First-principles data

TASK run on O vacancy near the amorphous Al2O3/amorphous InGa3Zn2O8 interface, 0.3 Å into the amorphous InGa3Zn2O8 from interface 1, at a site bonded to 1 Al + 1 Ga + 1 Zn (remark: one site in one model; includes a wider rearrangement of the stack; not converged with the cell's size; a lower structure may be missing; the same calculation in HSE06 missed its lab check) finished: effective correlation energy U for defect charge q = +1 = -1.04 eV
B2GP-PLYP-D3(BJ)//ωB97X-D3(BJ) run on gaseous Pt(MeCp)Me2, name: dimethyl(methylcyclopentadienyl)platinum (remark: not checked against measurements) finished: ionization energy without geometry relaxation = 6.73 eV, adiabatic ionisation energy = 6.53 eV, vertical EA = 1.17 eV, electron affinity (adiabatic) = 1.63 eV, negative-ion vertical detachment energy = 2.26 eV